Simulation summary

- alpha-quartz SiO2 [P3_221, trigonal], H-O pair (H_i–O_i), charge +1, atom: O with 1 O at 1.46 Å and 2 Si at 1.75 to 1.76 Å, bonded to the defect's own O: r²SCAN ΔSCF (remark: such values missed their lab check) initial-state O 1s binding-energy shift with respect to the pristine crystal 4.75 eV
- HfSiO4 [I41/amd], vacancy of Hf, charge -2, atom: O with 1 O at 1.49 Å, 1 Si at 1.71 Å and 1 Hf at 2.35 Å, 2.3 Å from the defect: r²SCAN ΔSCF (remark: such values missed their lab check) initial-state O 1s binding-energy shift with respect to the pristine crystal 2.05 eV
- am-Al2O3 with a surface OH concentration of 7.2 per nm², surface O atom (bonded to O and 2 Al; 1.9 Å below the adsorbate-free surface's top heavy atom) beside reacted XeF2 (split into Xe (with no bond to the surface) and 2 × F (on Al)), coverage 0.90 × 10¹⁴ cm⁻²: r²SCAN ΔSCF on r²SCAN+rVV10 geometries (remark: its lab check passed, but had no case like this; one small patch, and a learned potential made the glass; the surface is metastable, as it has a lower form; other products may be lower) initial-state contribution to the substrate-referenced oxygen 1s binding-energy shift 2.58 eV
- β-Si3N4(0001) with 6.0 NH2 and 6.0 NH per nm², O atom (in C10H14IrO4; bonded to C and Ir; one of 4 alike) of the adsorbed product of the step N-H* + Ir(acac)3 → N-Ir(acac)2* + Hacac, coverage 0.67 per nm²: r²SCAN ΔSCF on r²SCAN+rVV10 geometries (remark: not checked against measurements; the product may have lower forms) initial-state part of the O 1s shift (relative to O bonded to C and Ir in gaseous Ir(acac)3) -0.07 eV
- bare Si(100), with buckled dimers (p(2×2)), O atom (bonded to H and O, and to Si of the surface) of intact adsorbed H2O2, coverage 0.85 per nm²: r²SCAN ΔSCF on r²SCAN+rVV10 geometries (remark: not checked against measurements; at best metastable, as a reacted form is lower) initial-state part of the O 1s shift (relative to O bonded to H and O in gaseous H2O2) 3.00 eV
- SiO2 on Si(001) (model 2), O atom (bonded to 2 Si at 1.62 to 1.64 Å with an angle of 145°; 3.4 Å from the defect's centre; 1.4 Å into the amorphous SiO2 from the interface) at a Si dangling bond (backed by three Si, a model of the Pb1 centre) (charge 0; spin moment 1 μB; 1.1 Å into the Si from the interface) in a stack: PBEsol ΔSCF on HSE06 geometries (remark: atoms' shifts narrowly missed their lab check; one small model of the interface) O 1s initial-state shift with respect to the average binding energy in the interior of the amorphous SiO2 without the defect 0.19 eV, screening contribution to the O 1s binding-energy shift with respect to the average inside the a-SiO2 without the defect -0.56 eV
- am-HfO2 with a surface OH concentration of 6.7 per nm², surface O atom (bonded to O and 2 Hf; 2.2 Å below the adsorbate-free surface's top heavy atom) beside reacted F2 (split into 2 × F (on Hf)), coverage 0.84 × 10¹⁴ cm⁻²: r²SCAN ΔSCF on r²SCAN+rVV10 geometries (remark: its lab check passed, but had no case like this; one small patch, and a learned potential made the glass; other products may be lower) initial-state contribution to the substrate-referenced oxygen 1s binding-energy shift 2.50 eV
- HfSiO4 layer on the (001) surface of silicon, O atom (bonded to 2 Si at 1.64 Å with an angle of 144°; 4.1 Å from the defect's centre; 0.1 Å into the Si from the interface) at a Si dangling bond (backed by three Si) (charge 0; spin moment 1 μB; 0.6 Å into the Si from the interface) in a stack: PBEsol ΔSCF on HSE06 geometries (remark: atoms' shifts narrowly missed their lab check; one small model of the interface) O 1s core-level shift in the initial-state approximation, with respect to the same atom in the absence of the defect 0.01 eV, final-state term of ΔEB(O 1s) relative to the same atom in the defect-free model 0.00 eV
- amorphous HfO2 on an amorphous InGa3Zn2O8 substrate, O atom (bonded to 1 H at 0.97 Å, 1 Ga at 1.84 Å and 1 In at 2.19 Å; bonded to the added H; 2.3 Å into the amorphous InGa3Zn2O8 from the interface) at C on O's site with added H (charge +4; spin moment 1 μB; 1.0 Å into the amorphous InGa3Zn2O8 from the interface) in a stack: PBEsol ΔSCF on HSE06 geometries (remark: atoms' shifts narrowly missed their lab check; one small model of the interface; includes a wider rearrangement of the stack; atoms move off their sites; a lower structure may be missing) O 1s core-level shift in the initial-state approximation, with respect to the same atom in the absence of the defect 1.08 eV, final-state term of ΔEB(O 1s) relative to the same atom in the defect-free model 0.98 eV
- amorphous HfO2 on an amorphous Al2O3 substrate, O atom (bonded to 1 Al at 1.82 Å and 2 Hf at 2.07 to 2.17 Å; 1.6 Å from the defect's centre; 1.3 Å into the amorphous HfO2 from the interface) at an O vacancy (charge +1; spin moment 1 μB; 1.7 Å into the amorphous HfO2 from the interface) in a stack: PBEsol ΔSCF on HSE06 geometries (remark: atoms' shifts narrowly missed their lab check; one small model of the interface; includes a wider rearrangement of the stack; the carrier is trapped on other atoms nearby) O 1s core-level shift in the initial-state approximation, with respect to the same atom in the absence of the defect -0.08 eV, final-state term of ΔEB(O 1s) relative to the same atom in the defect-free model -0.12 eV
- bare AlN (10-10) substrate, O atom (bonded to Mo) of intact adsorbed MoO2Cl2, coverage 1.08 × 10¹⁴ cm⁻²: r²SCAN ΔSCF on r²SCAN+rVV10 geometries (remark: not checked against measurements; partly dissociated, with a bond stretched by over 18%; at best metastable, as a reacted form is lower) initial-state contribution to the O 1s core-level shift relative to O bonded to Mo in gas-phase MoO2Cl2 -0.43 eV
- amorphous Al2O3 on an amorphous SiO2 substrate, O atom (bonded to 2 Si at 1.61 to 1.62 Å with an angle of 150°; 2.3 Å from the defect's centre; 6.5 Å into the amorphous SiO2 from the interface) at an O vacancy (charge +1; spin moment 1 μB; 5.9 Å into the amorphous SiO2 from the interface) in a stack: PBEsol ΔSCF on HSE06 geometries (remark: atoms' shifts narrowly missed their lab check; one small model of the interface) O 1s core-level shift in the initial-state approximation, with respect to the same atom in the absence of the defect 0.97 eV, final-state term of ΔEB(O 1s) relative to the same atom in the defect-free model -0.27 eV
- β-Ga2O3, O-O pair (O_i–O_i), charge +2, on the O site with 3 Ga at 1.84 to 1.94 Å, atom: O with 2 O at 1.42 to 1.44 Å, part of the defect: r²SCAN ΔSCF (remark: such values missed their lab check) initial-state contribution to the O 1s core-level shift relative to the average over O sites in the perfect crystal 5.80 eV
- bare GaN(10-10), O atom (in Cl2MoO2; bonded to Mo, and to Ga of the surface) of reacted MoO2Cl2 (split into ClMoO2 (on Ga and N) and Cl (on Ga)), coverage 1.01 per nm²: r²SCAN ΔSCF on r²SCAN+rVV10 geometries (remark: not checked against measurements; other products may be lower) initial-state contribution to the O 1s core-level shift relative to O bonded to Mo in gas-phase MoO2Cl2 -0.48 eV
- Si0.5Ge0.5(100)(2×1) surface with one hydrogen atom bonded to each end of every dimer, O atom (in CO; bonded to C) of reacted CO (inserted into a surface Ge-Si bond), coverage 0.82 × 10¹⁴ cm⁻²: r²SCAN ΔSCF on r²SCAN+rVV10 geometries (remark: not checked against measurements; one random arrangement of the alloy; other products may be lower) initial-state contribution to the O 1s core-level shift relative to O bonded to C in gas-phase CO -2.22 eV
- amorphous Al2O3 on an amorphous InGaZnO4 substrate, O atom (bonded to 1 Ga at 1.88 Å, 1 Zn at 1.91 Å, 1 Cu at 2.09 Å and 1 In at 2.27 Å; bonded to the added Cu; 3.4 Å into the amorphous InGaZnO4 from the interface) at Cu on Ga's site with added H (charge 0; spin moment 1 μB; 1.6 Å into the amorphous InGaZnO4 from the interface) in a stack: PBEsol ΔSCF on HSE06 geometries (remark: atoms' shifts narrowly missed their lab check; one small model of the interface) O 1s core-level shift in the initial-state approximation, with respect to the same atom in the absence of the defect -0.32 eV, final-state term of ΔEB(O 1s) relative to the same atom in the defect-free model -0.21 eV